First-principles data

CH3OH* to CH3* + OH* conversion on a cymene-precovered Ru(0001) surface (0.6 cymene per nm²), 1.59 nm² cell, cymene: p-cymene by optB88-vdW//rev-vdW-DF2 (remark: the same calculation in rev-vdW-DF2 missed its lab check on clean surfaces' barriers; the clean surface's cell may differ in width) => energy of the transition state less that on the clean surface, both relative to the gas 0.14 eV
reaction Ir(MeCp)(cod)* → Ir(MeCp)* + cod* on Ir(211) precovered with 1.1 (MeCp) per nm², 1.82 nm² cell, cod: 1,5-cyclooctadiene by r²SCAN+rVV10//rev-vdW-DF2 (remark: the same calculation in rev-vdW-DF2 missed its lab check on clean surfaces' barriers; DFT didn't follow the whole path; it binds differently on the clean surface; the clean surface's value is doubtful) => energy of the transition state less that on the clean surface, both relative to the gas 0.75 eV
the reaction MoH2Cp2* + H* → MoHCp2* + H2* on Mo(110) precovered with 4.6 H per nm², 1.75 nm² cell by RPBE//rev-vdW-DF2 (remark: the clean surface was searched harder than the layer; only an estimate, as no saddle converged; the clean surface's cell may differ in width; the clean surface's value is doubtful) => energy of the transition state less that on the clean surface, both relative to the gas -0.50 eV
formation of CHOH* and O* from HCOOH* on the Rh(211) slab with Cp preadsorbed at a surface density of 1.7 nm⁻², periodic surface cell of 1.78 square nanometres by optB88-vdW//rev-vdW-DF2 (remark: the same calculation in rev-vdW-DF2 missed its lab check on clean surfaces' barriers; the barrier may be too high, as the path starts above the reactants' lowest state; the search may have missed a lower arrangement of the layer; the clean surface's cell may differ in width) => energy of the transition state less that on the clean surface, both relative to the gas 0.25 eV